First-principles data

According to DFT-r2SCAN, ScAuSi (P-6m2) has an E_f of -0.82 eV/atom. At the DFT-PBE level, ordered Zr₀.₂₅Ti₀.₇₅S₂ (#65) shows an E_f of -1.24 eV/atom. According to DFT-PBEsol, Hf3Ta5C5 (Cm) has an E_f of -0.72 eV/atom. In experiments on Li4SiO4 (P21/m), the formation enthalpy is -552.5 kcal/mol (298 K, crystalline, from the elements). At the DFT (LDA) level, Li4SiO4 (Cmcm) shows an E_f of -2.68 eV/atom. At the DFT-r2SCAN level, Al₆Sb₂PAs₃ (#8) (remark: doubtful: it includes the strain energy of another functional's geometry) shows an E_f of -0.49 eV/atom. According to DFT-PBEsol, barium hafnium sulfide (#156) has an E_f of -1.61 eV/atom. Experimentally, MgCu2 (Fd-3m) has a formation enthalpy of -33.55 kJ/mol (298 K). At the DFT-PBE level, C15 MgCu₂ (remark: doubtful: it includes the strain energy of another functional's geometry) shows an E_f of -0.12 eV/atom. According to PET-OMat-S (machine-learned potential), Ti2NbCN2 (P-3m1) has an E_f of -1.23 eV/atom.